Simulation summary

[r2SCAN+rVV10] BN(0001) (P63/mmc)/SiGe(110) (F-43m): work of separation per unit area = 0.26 J/m2, shortest nearest-neighbor distance across the interface = 3.40 Å, dipole-induced potential shift at the interface = -0.34 eV
[r2SCAN+rVV10] LaOS(111) (Cmce)/InGaP2(100) (P-4m2) [zincblende (110)]: work of separation per unit area = 0.57 J/m2, shortest nearest-neighbor distance across the interface = 2.17 Å, dipole-induced potential shift at the interface = -1.61 eV
[r2SCAN+rVV10] CdS(10-10) (P63mc)/Ba3In2O6(001) (I4/mmm): work of separation per unit area = 0.75 J/m2, shortest nearest-neighbor distance across the interface = 2.20 Å, dipole-induced potential shift at the interface = 1.87 eV
[r2SCAN+rVV10] P63/mmc Ru(10-10) on P63/mmc InGaO3(0001) (remark: this method failed a lab check: work of separation): work of separation per unit area = 1.68 J/m2
[r2SCAN+rVV10] BaMg2P2(0001) (P-3m1)/ScAl3N4(010) (Cm) [wurtzite (11-20)]: work of separation per unit area = 1.69 J/m2, shortest nearest-neighbor distance across the interface = 1.97 Å, dipole-induced potential shift at the interface = -0.46 eV
[r2SCAN+rVV10] K2SnCl6(111) (Fm-3m)/TaVO5(010) (Pnma): work of separation per unit area = 0.35 J/m2, shortest nearest-neighbor distance across the interface = 2.57 Å, dipole-induced potential shift at the interface = -1.28 eV
[r2SCAN+rVV10] Cu(111) in contact with W2C(111) (ζ-Fe2N structure): interface separation energy = 3.11 J/m2, work of adhesion (capped at twice the metal surface energy) = 3.11 J/m2, Young's contact angle = 47 °, interfacial distance = 1.63 Å
[r2SCAN+rVV10] Fm-3m TaC(100) on Pm-3m LaAlO3(110) (remark: this method failed a lab check: work of separation): work of separation per unit area = 1.42 J/m2
[r2SCAN+rVV10] La(001) in contact with Ti2N(101) (anti-rutile structure): interface separation energy = 2.53 J/m2, work of adhesion (capped at twice the metal surface energy) = 1.68 J/m2, Young's contact angle = 0 °, interfacial distance = 1.93 Å
[r2SCAN+rVV10] Ni2B(101) (I4/mcm)/BaMgF4(010) (Cmc21) (remark: this method failed a lab check: work of separation): work of separation per unit area = 0.60 J/m2
[r2SCAN+rVV10] P63/mmc Ti(10-11) on Pnma GeS(100) (remark: this method failed a lab check: work of separation): work of separation per unit area = 3.53 J/m2
[r2SCAN+rVV10] Ca2ZnN2(001) (I4/mmm)/BiVO4(010) (Pbcn): work of separation per unit area = 1.09 J/m2, shortest nearest-neighbor distance across the interface = 2.35 Å, dipole-induced potential shift at the interface = -2.68 eV
[r2SCAN+rVV10] WSi2(001) (I4/mmm)/MgB2(10-11) (P6/mmm): work of separation per unit area = 2.96 J/m2, shortest nearest-neighbor distance across the interface = 2.02 Å, work function difference (WSi2 minus MgB2) = 1.07 eV
[r2SCAN+rVV10] Na(110) in contact with TiSi-terminated Ti5Si3(0001) (Mn5Si3 structure): interface separation energy = 1.18 J/m2, work of adhesion (capped at twice the metal surface energy) = 0.53 J/m2, Young's contact angle = 0 °, interfacial distance = 2.42 Å
[r2SCAN+rVV10] SnO(001) (P4/nmm)/CuAlSe2(110) (I-42d): work of separation per unit area = 0.43 J/m2, shortest nearest-neighbor distance across the interface = 2.57 Å, dipole-induced potential shift at the interface = -1.00 eV
[r2SCAN+rVV10] DyH2(111) (Fm-3m)/Si3N4(0001) (P63/m) (remark: this method failed a lab check: work of separation): work of separation per unit area = 3.09 J/m2